Calculated properties

Crystal; Space group; Case; Theory; Remark; Result
VN; No. 187; Os substitutional on vanadium (Os_V); PBEsol on r2SCAN geometries; not checked against measurements; Os impurity formation energy, referenced to bulk Os and bulk V 3.68 eV
HfO2/SiO2 on Si(001); -; "added O atom (bonded to 2 Si at 1.58 to 1.63 Å with an angle of 151°; 3.1 Å into the amorphous SiO2 from the SiO2/HfO2 interface nearest the channel's upper face) at interstitial O (charge -2; 3.1 Å into the amorphous SiO2 from the SiO2/HfO2 interface nearest the channel's upper face) in a stack"; HSE06 ΔSCF; "atoms' shifts narrowly missed their lab check; one small model of the interface; includes a wider rearrangement of the stack; atoms move off their sites"; O 1s core-level shift relative to the mean binding energy inside the defect-free amorphous SiO2 on the channel's upper face -0.44 eV
Al3Ni2; No. 164; vacancy-assisted Y migration, on Ni's site, paired with a vacancy of Ni, rich limits set by the pure elements or spontaneous vacancies, ignoring other compounds; r²SCAN; "this method missed its lab check; diffusion in real samples may be far faster"; "activation energy of diffusion with equilibrium vacancies, Ni-rich 3.72 eV; activation energy of diffusion with equilibrium vacancies, Al-rich 2.13 eV"
a-Ga2O3:O_i; -; at a site where it rests at charge 0 as a peroxide ion, with O bonded to Ga at 1.93 Å, Ga at 1.95 Å, and O bonded to Ga at 1.93 Å, Fermi level at the conduction band minimum, against ½O2; r²SCAN; "a learned potential made the glass; not checked against measurements, and a related check on crystals missed; one site in one model; includes a lasting rearrangement of the glass"; defect formation energy, q = -2 -1.82 eV
missing N atom near the interface of amorphous Al2O3 with amorphous Si3N4; -; 0.3 Å into the amorphous Si3N4 from interface 1, total charge +1, reaction: among the atoms of the N vacancy + H2, a step that breaks Si-Si, Al-O, Al-O and H-H and forms Si-H, Si-H, Al-O and Al-H; HSE06 + transition-state theory with a kT/h prefactor; "one path at one site in one model; a more direct path may be much lower; not checked against measurements"; "log10 k_f (k_f in s⁻¹, ZPE-corrected) at 125 °C 4.0; log10 k_f (k_f in s⁻¹, ZPE-corrected) at 400 °C 7.9; log10(k_rev/s⁻¹) with zero-point energy correction at 125 °C -1.5; log10(k_rev/s⁻¹) with zero-point energy correction at 400 °C 4.6"
amorphous oxide with a metal composition of In:Ga:Zn = 2:1:3; -; "Zn atom (bonded to 4 O; 3.90 Å from the defect) at interstitial H (charge -1; as a hydroxyl; nearest metals Zn at 2.3 Å, Zn at 2.3 Å, Zn at 2.5 Å, Zn at 2.6 Å and Zn at 2.8 Å)"; r²SCAN; "not checked against measurements; a learned potential made the glass; metals trap two of the electrons, and in HSE06 such forms are almost never as stable as charge +1; includes a lasting rearrangement of the glass; without the cell's charged background, about 0.2 eV higher per unit of positive charge; with the core hole its sign may differ"; "initial-state chemical shift of the Zn 1s binding energy from its mean in the defect-free film 0.51 eV; initial-state Zn 1s core-level shift (CLS) from the same atom's binding energy in the pristine structure -0.03 eV"
H interstitial near the amorphous Al2O3/monolayer MoS2 interface; -; 0.4 Å into the monolayer MoS2 from interface 2, bonded to 1 O at charge +1, bonded to 1 Al at charge -1; HSE06+D3(BJ); "one site in one model; not converged with the cell's size; its depth differs with its charge; this method missed its lab check"; "(+1/-1) charge transition level above the VBM of monolayer MoS2 1.98 eV; (+1/-1) charge transition level relative to the monolayer MoS2 CBM, measured downward 0.14 eV; (+1/-1) charge transition level above the VBM of amorphous Al2O3 3.11 eV; conduction band minimum of amorphous Al2O3 minus the (+1/-1) charge transition level 2.33 eV"
GaAl7N8; Cm; Li on Al's site, an ordered alloy, on the 2a site with 4 N neighbours at a mean 1.90 Å; HSE06; a lower state may be missing; "zero-phonon energy for electron capture at a centre of charge -1 3.49 eV; lattice relaxation energy for electron capture by the -1 charge state 0.80 eV; average vibrational quantum for electron capture by a centre of charge -1 76 meV; lower bound on the Huang–Rhys factor S for electron capture in charge state -1 10.5; classical electron capture barrier ΔE_b (initial charge -1) 2.27 eV; peak photon energy emitted if electron capture by the -1 charge state is radiative 2.69 eV"